{"compound": "Ag2CaGeF8", "space_group": "No. 10", "method": "r2SCAN meta-GGA", "remark": "has imaginary modes", "minimum phonon frequency (negative if imaginary) [1/cm]": -88, "max. phonon frequency [1/cm]": 665, "highest LO phonon frequency at Γ [1/cm]": 665}
{"compound": "AgTiSnS4 (silver titanium tin sulfide)", "space_group": "No. 74", "method": "r2SCAN meta-GGA", "remark": "has imaginary modes", "minimum phonon frequency (negative if imaginary) [1/cm]": -229}
{"compound": "UO3 (uranium oxide)", "space_group": "No. 221", "method": "r2SCAN meta-GGA", "remark": "has imaginary modes", "minimum phonon frequency (negative if imaginary) [1/cm]": -298, "max. phonon frequency [1/cm]": 861, "highest LO phonon frequency at Γ [1/cm]": 798}
{"compound": "InCa3As2N", "space_group": "No. 71", "method": "r2SCAN meta-GGA", "remark": "has imaginary modes", "minimum phonon frequency (negative if imaginary) [1/cm]": -38}
{"compound": "In2CrZr2Se6 (indium chromium zirconium selenide)", "space_group": "No. 12", "method": "r2SCAN+rVV10", "remark": "has imaginary modes", "minimum phonon frequency (negative if imaginary) [1/cm]": -32}
{"compound": "Cu3B7O13Cl", "space_group": "No. 219", "method": "r2SCAN meta-GGA", "remark": "has imaginary modes", "minimum phonon frequency (negative if imaginary) [1/cm]": -44, "max. phonon frequency [1/cm]": 1288}
{"compound": "Cu2ScF8 (copper scandium fluoride)", "space_group": "No. 12", "method": "r2SCAN meta-GGA", "remark": "has imaginary modes", "minimum phonon frequency (negative if imaginary) [1/cm]": -70}
{"compound": "YAg6F12 (yttrium silver fluoride)", "space_group": "No. 148", "method": "r2SCAN meta-GGA", "remark": "has imaginary modes", "minimum phonon frequency (negative if imaginary) [1/cm]": -21}
{"compound": "Al2CuO4 spinel", "method": "r2SCAN meta-GGA", "remark": "has imaginary modes", "minimum phonon frequency (negative if imaginary) [1/cm]": -166}
{"compound": "Sn2GeF8", "space_group": "No. 12", "method": "r2SCAN+rVV10", "remark": "has imaginary modes", "minimum phonon frequency (negative if imaginary) [1/cm]": -38, "max. phonon frequency [1/cm]": 647, "highest LO phonon frequency at Γ [1/cm]": 647}
{"compound": "TaRhP", "space_group": "Pnma", "method": "r2SCAN meta-GGA", "remark": "has imaginary modes", "minimum phonon frequency (negative if imaginary) [1/cm]": -51, "max. phonon frequency [1/cm]": 403}
{"compound": "thortveitite-type Sc2Ge2O7", "method": "r2SCAN meta-GGA", "remark": "has imaginary modes", "minimum phonon frequency (negative if imaginary) [1/cm]": -44, "max. phonon frequency [1/cm]": 1078, "highest LO phonon frequency at Γ [1/cm]": 1077}
{"compound": "BiCa2Ba2SbS", "space_group": "No. 107", "method": "r2SCAN+rVV10", "remark": "has imaginary modes", "minimum phonon frequency (negative if imaginary) [1/cm]": -39, "max. phonon frequency [1/cm]": 398, "highest LO phonon frequency at Γ [1/cm]": 398}
{"compound": "BaPdCl4 (barium palladium chloride)", "space_group": "No. 60", "method": "r2SCAN+rVV10", "remark": "has imaginary modes", "minimum phonon frequency (negative if imaginary) [1/cm]": -12, "max. phonon frequency [1/cm]": 339, "highest LO phonon frequency at Γ [1/cm]": 339}
{"compound": "Nd5Ge3C", "space_group": "No. 193", "method": "r2SCAN meta-GGA", "remark": "has imaginary modes", "minimum phonon frequency (negative if imaginary) [1/cm]": -43, "max. phonon frequency [1/cm]": 505}
{"compound": "LaNiSb (lanthanum nickel antimonide)", "space_group": "No. 194", "method": "r2SCAN meta-GGA", "remark": "has imaginary modes", "minimum phonon frequency (negative if imaginary) [1/cm]": -14, "max. phonon frequency [1/cm]": 221}
{"compound": "FeAlF5 (iron aluminum fluoride)", "space_group": "No. 71", "method": "r2SCAN+U", "remark": "has imaginary modes", "minimum phonon frequency (negative if imaginary) [1/cm]": -39, "max. phonon frequency [1/cm]": 782, "highest LO phonon frequency at Γ [1/cm]": 782}
{"compound": "MnSb4Se7", "space_group": "C2/m", "method": "r2SCAN+rVV10", "remark": "has imaginary modes", "minimum phonon frequency (negative if imaginary) [1/cm]": -37, "max. phonon frequency [1/cm]": 233, "highest LO phonon frequency at Γ [1/cm]": 233}
{"compound": "CaSnO3 (calcium tin oxide)", "space_group": "No. 74", "method": "r2SCAN meta-GGA", "remark": "has imaginary modes", "minimum phonon frequency (negative if imaginary) [1/cm]": -135, "max. phonon frequency [1/cm]": 766, "highest LO phonon frequency at Γ [1/cm]": 766}
{"compound": "ordered Ba0.5Sr0.5O", "space_group": "No. 123", "method": "r2SCAN meta-GGA", "remark": "has imaginary modes", "minimum phonon frequency (negative if imaginary) [1/cm]": -27, "max. phonon frequency [1/cm]": 451, "highest LO phonon frequency at Γ [1/cm]": 450}
{"compound": "Ca3MoO6 (calcium molybdenum oxide)", "space_group": "No. 12", "method": "r2SCAN meta-GGA", "remark": "has imaginary modes", "minimum phonon frequency (negative if imaginary) [1/cm]": -125, "max. phonon frequency [1/cm]": 799}
{"compound": "Mg2O5S", "space_group": "No. 12", "method": "r2SCAN meta-GGA", "remark": "has imaginary modes", "minimum phonon frequency (negative if imaginary) [1/cm]": -83, "max. phonon frequency [1/cm]": 1313, "highest LO phonon frequency at Γ [1/cm]": 1311}
{"compound": "Ba2LaCu2NbO8", "space_group": "I4/mcm", "method": "r2SCAN meta-GGA", "remark": "has imaginary modes", "minimum phonon frequency (negative if imaginary) [1/cm]": -82, "max. phonon frequency [1/cm]": 856}
{"compound": "AsTeS3", "space_group": "P21/c", "method": "r2SCAN+rVV10", "remark": "has imaginary modes", "minimum phonon frequency (negative if imaginary) [1/cm]": -11}
{"compound": "BaLaMnTe4", "space_group": "P21/m", "method": "r2SCAN+rVV10", "remark": "has imaginary modes", "minimum phonon frequency (negative if imaginary) [1/cm]": -8}
{"compound": "Na2(H2SeO3)(SeO4)·H2O", "space_group": "No. 36", "method": "r2SCAN meta-GGA", "remark": "has imaginary modes", "minimum phonon frequency (negative if imaginary) [1/cm]": -90, "max. phonon frequency [1/cm]": 3778, "highest LO phonon frequency at Γ [1/cm]": 3778}
{"compound": "kalsilite (AlKSiO4)", "space_group": "No. 173", "method": "r2SCAN meta-GGA", "remark": "has imaginary modes", "minimum phonon frequency (negative if imaginary) [1/cm]": -25, "max. phonon frequency [1/cm]": 1129, "highest LO phonon frequency at Γ [1/cm]": 1129}
{"compound": "La3NTe3", "space_group": "C2/m", "method": "r2SCAN+rVV10", "remark": "has imaginary modes", "minimum phonon frequency (negative if imaginary) [1/cm]": -11, "max. phonon frequency [1/cm]": 503, "highest LO phonon frequency at Γ [1/cm]": 503}
{"compound": "GdYO3 (gadolinium yttrium oxide)", "space_group": "No. 62", "method": "r2SCAN meta-GGA", "remark": "has imaginary modes", "minimum phonon frequency (negative if imaginary) [1/cm]": -54, "max. phonon frequency [1/cm]": 637, "highest LO phonon frequency at Γ [1/cm]": 632}
{"compound": "La3Cu2CoO9 (lanthanum copper cobalt oxide)", "space_group": "No. 164", "method": "r2SCAN+U", "remark": "has imaginary modes", "minimum phonon frequency (negative if imaginary) [1/cm]": -172}
{"compound": "BiAs3S6", "space_group": "No. 11", "method": "r2SCAN+rVV10", "remark": "has imaginary modes", "minimum phonon frequency (negative if imaginary) [1/cm]": -53, "max. phonon frequency [1/cm]": 379, "highest LO phonon frequency at Γ [1/cm]": 378}
{"compound": "AgSb2F11", "space_group": "I4/mcm", "method": "r2SCAN meta-GGA", "remark": "has imaginary modes", "minimum phonon frequency (negative if imaginary) [1/cm]": -33, "max. phonon frequency [1/cm]": 716}